Simulation summary

At the HSEsol level, Ti2NiAu (P4mm) shows a N(E) within ~0.4 eV of EF of 0.495 states/eV per atom.

At the rev-vdW-DF2 level, Ca2PdAl3 (P6_3/mmc, #194) shows a N(E) within ~0.4 eV of EF of 0.420 states/eV per atom.

At the r²SCAN+SOC level, o-MAX TiMo2AlC2 shows a N(E) within ~0.4 eV of EF of 0.429 states/eV per atom.

According to r²SCAN+rVV10, MgMnPd6 (I4mm, #107) has a N(E) within ~0.4 eV of EF of 0.713 states/eV per atom, a spin polarization near EF of -9.63 % and a largest on-site spin moment of 4.289 μB.

According to r²SCAN, a neutral interstitial O atom (O_i) in MgZr3N (Pmmm, #47) (30 atoms per supercell) has a N(E) within ~0.4 eV of EF of 0.569 states/eV per atom.

According to GGA-PBEsol, Al3NAsSb (Cm, #8) has a N(E) within ~0.4 eV of EF of 0.213 states/eV per atom.

At the GGA-PBEsol level, neutral antisite Cu on the In sublattice (CuIn) (10-fold site) in CuIn2 (I4_1/acd, #142) (24 atoms per supercell) shows a N(E) within ~0.4 eV of EF of 0.321 states/eV per atom.

At the HSE12 level, a neutral missing Y atom (VY) in Y2Rh3Cu (R-3m, #166) (24 atoms per supercell) (remark: doubtful: the average over energy may be far from the value at the Fermi level itself, and can even change the other way) shows a N(E) within ~0.4 eV of EF of 0.442 states/eV per atom.

At the HSE06 level, a neutral As vacancy (site 4 of 6) in NbMo3As6 (Cm) (30-atom cell) shows a N(E) within ~0.4 eV of EF of 0.345 states/eV per atom.

At the HSE06 level, a neutral Cu-on-Pd antisite in ZrTiPd2Cu2Al2 (P-4m2) (32-atom cell) shows a N(E) within ~0.4 eV of EF of 0.290 states/eV per atom.

According to GGA-PBEsol, BaAu3TlIn2 (Pm, #6) has a N(E) within ~0.4 eV of EF of 0.391 states/eV per atom, a highest Gamma-point phonon wavenumber of the calculated cell of 148.1 cm^-1, an E_mix (ref. BaAu3In3 and BaAu3Tl3, both Pmmn) of 2.287 meV/atom, a Voigt-Reuss-Hill Poisson ratio ν_VRH of 0.352, a polycrystalline longitudinal sound velocity of 2.895 km s⁻¹ and a shear sound speed (polycrystalline) of 1.384 km s⁻¹.

At the GGA-PBEsol level, Hf substituting for Ca in Ca2AuZn4Si3 (P-4m2) (1 in 8) shows a N(E) within ~0.4 eV of EF of 0.254 states/eV per atom.